Computed values

- InGaZnO4 in a low-density amorphous state at 5.53 g/cm³, O atom (bonded to 2 In and 2 Zn; 3.98 Å from the defect) at an O vacancy holding one H (charge -1; as H on metal; the missing O was bonded to 3 In and 1 Ga; nearest metals Ga at 2.0 Å, In at 2.2 Å, In at 2.3 Å, In at 2.7 Å and In at 3.0 Å): DFT (r2SCAN) (remark: not checked against measurements; a learned potential made the glass; metals trap two of the electrons, and in HSE06 such forms are almost never as stable as charge +1; without the cell's charged background, about 0.2 eV higher per unit of positive charge; with the core hole its sign may differ) initial-state O 1s core-level shift (CLS) from the mean O binding energy in the defect-free film -0.26 eV, initial-state O 1s core-level binding energy shift relative to the same atom in the defect-free structure 0.20 eV
- amorphous phase of In-Ga-Zn-O with 2:1:1 cation stoichiometry, O atom (bonded to 3 In and 1 Ga; to 2 In and 1 Ga without the defect; 2.69 Å from the defect) at an O vacancy holding two H (charge 0; as two H on metals; the missing O was bonded to 4 In; nearest metals In at 1.9 Å, In at 2.4 Å, In at 2.6 Å, In at 3.5 Å and In at 3.6 Å): DFT (r2SCAN) (remark: not checked against measurements; a learned potential made the glass; includes a lasting rearrangement of the glass; with the core hole its sign may differ) initial-state O 1s core-level shift (CLS) from the mean O binding energy in the defect-free film 0.59 eV, initial-state O 1s core-level binding energy shift relative to the same atom in the defect-free structure 0.88 eV
- amorphous phase of In-Ga-Zn-O with 5:1:6 cation stoichiometry, O atom (bonded to 2 In and 2 Zn; 3.57 Å from the defect) at interstitial H (charge +1; as a hydroxyl; nearest metals In at 2.5 Å, In at 2.7 Å, In at 2.7 Å, Zn at 2.8 Å and Zn at 3.0 Å): DFT (r2SCAN) (remark: not checked against measurements; a learned potential made the glass; without the cell's charged background, about 0.2 eV higher per unit of positive charge; with the core hole its sign may differ) initial-state O 1s core-level shift (CLS) from the mean O binding energy in the defect-free film -0.23 eV, initial-state O 1s core-level binding energy shift relative to the same atom in the defect-free structure 0.02 eV
- amorphous In-Ga-Zn oxide (In:Ga:Zn = 4:2:3), O atom (bonded to 1 In, 1 Ga and 1 Zn; to 1 In, 1 Ga and 2 Zn without the defect; 1.51 Å from the defect) at interstitial H (charge +1; as a hydroxyl; nearest metals Zn at 2.3 Å, In at 2.4 Å, Ga at 2.5 Å, Zn at 2.7 Å and In at 3.0 Å): DFT (r2SCAN) (remark: not checked against measurements; a learned potential made the glass; includes a lasting rearrangement of the glass; without the cell's charged background, about 0.2 eV higher per unit of positive charge; with the core hole its sign may differ) initial-state O 1s core-level shift (CLS) from the mean O binding energy in the defect-free film -0.43 eV, initial-state O 1s core-level binding energy shift relative to the same atom in the defect-free structure -0.32 eV
- In2O3 in the amorphous state, O atom (bonded to 4 In; 3.91 Å from the defect) at an O vacancy (charge 0; the missing O was bonded to 3 In; nearest metals In at 1.8 Å, In at 1.8 Å, In at 2.5 Å, In at 3.4 Å and In at 3.7 Å): DFT (r2SCAN) (remark: not checked against measurements; a learned potential made the glass; with the core hole its sign may differ) initial-state O 1s core-level shift (CLS) from the mean O binding energy in the defect-free film 0.12 eV, initial-state O 1s core-level binding energy shift relative to the same atom in the defect-free structure -0.16 eV
- a-InGaO (In:Ga = 1:2), O atom (bonded to 1 In and 2 Ga; 3.18 Å from the defect) at an O vacancy (charge +2; the missing O was bonded to 2 In and 1 Ga; nearest metals Ga at 2.1 Å, In at 2.4 Å, In at 2.7 Å, Ga at 3.0 Å and Ga at 3.4 Å): DFT (r2SCAN) (remark: not checked against measurements; a learned potential made the glass; without the cell's charged background, about 0.2 eV higher per unit of positive charge; with the core hole its sign may differ) initial-state O 1s core-level shift (CLS) from the mean O binding energy in the defect-free film 0.19 eV, initial-state O 1s core-level binding energy shift relative to the same atom in the defect-free structure 0.57 eV
- amorphous phase of In-Ga-Zn-O with 1:3:2 cation stoichiometry, O atom (bonded to 1 In and 2 Ga; 2.48 Å from the defect) at an O vacancy (charge +2; the missing O was bonded to 1 In, 1 Ga and 1 Zn; nearest metals In at 2.4 Å, Zn at 2.4 Å, Ga at 3.2 Å, Ga at 3.3 Å and In at 3.4 Å): DFT (r2SCAN) (remark: not checked against measurements; a learned potential made the glass; includes a lasting rearrangement of the glass; without the cell's charged background, about 0.2 eV higher per unit of positive charge; with the core hole its sign may differ) initial-state O 1s core-level shift (CLS) from the mean O binding energy in the defect-free film -0.12 eV, initial-state O 1s core-level binding energy shift relative to the same atom in the defect-free structure 0.17 eV
- amorphous In-Zn oxide (In:Zn = 1:2), O atom (bonded to 1 In and 2 Zn; to 2 In and 2 Zn without the defect; 2.76 Å from the defect) at an O vacancy (charge +2; the missing O was bonded to 3 In and 2 Zn; nearest metals Zn at 2.2 Å, In at 2.4 Å, In at 2.4 Å, Zn at 2.4 Å and In at 2.6 Å): DFT (r2SCAN) (remark: not checked against measurements; a learned potential made the glass; without the cell's charged background, about 0.2 eV higher per unit of positive charge; with the core hole its sign may differ) initial-state O 1s core-level shift (CLS) from the mean O binding energy in the defect-free film 0.20 eV, initial-state O 1s core-level binding energy shift relative to the same atom in the defect-free structure 0.34 eV
- amorphous phase of In-Ga-Zn-O with 3:1:2 cation stoichiometry, O atom (bonded to 1 In and 2 Zn; 3.86 Å from the defect) at interstitial H (charge -1; as H on metal; nearest metals In at 1.8 Å, Ga at 2.2 Å, Zn at 2.3 Å, In at 3.1 Å and In at 3.3 Å): DFT (r2SCAN) (remark: not checked against measurements; a learned potential made the glass; usually not the lowest form at this charge; without the cell's charged background, about 0.2 eV higher per unit of positive charge; with the core hole its sign may differ) initial-state O 1s core-level shift (CLS) from the mean O binding energy in the defect-free film -0.49 eV, initial-state O 1s core-level binding energy shift relative to the same atom in the defect-free structure -0.04 eV